{"formula": "hexagonal zinc(II) oxide", "sg": "P63mc", "xc": "r2SCAN meta-GGA", "absolute ratio of negative- to positive-Grüneisen mode contributions to thermal expansion at 300 K, calculated with r²SCAN [%]": 33, "r2SCAN full-QHA average linear CTE at 300 K [×10⁻⁶ K⁻¹]": 3.9, "observed": "ZnO (hexagonal, P63mc): linear thermal expansion coefficient = 4 10⁻⁶/K (single crystal, whisker)"}
{"formula": "tetragonal Mn5Ga2Al", "sg": "I4/mmm", "xc": "r2SCAN meta-GGA", "absolute ratio of negative- to positive-Grüneisen mode contributions to thermal expansion at 300 K, calculated with r²SCAN [%]": 0.00, "r2SCAN full-QHA average linear CTE at 300 K [×10⁻⁶ K⁻¹]": 20.8}
{"formula": "cubic Cu2Ag6Zn3Si2", "sg": "P-43m", "xc": "r2SCAN meta-GGA", "absolute ratio of negative- to positive-Grüneisen mode contributions to thermal expansion at 300 K, calculated with r²SCAN [%]": 0.00, "r2SCAN full-QHA average linear CTE at 300 K [×10⁻⁶ K⁻¹]": 26.1, "r2SCAN mismatch in average coefficient of linear thermal expansion at 300 K against a target of 21 × 10⁻⁶/K [×10⁻⁶ K⁻¹]": 0.6}
{"formula": "rhombohedral MgHgO2", "sg": "R-3m", "xc": "r2SCAN meta-GGA", "absolute ratio of negative- to positive-Grüneisen mode contributions to thermal expansion at 300 K, calculated with r²SCAN [%]": 0.00, "r2SCAN full-QHA average linear CTE at 300 K [×10⁻⁶ K⁻¹]": 11.4}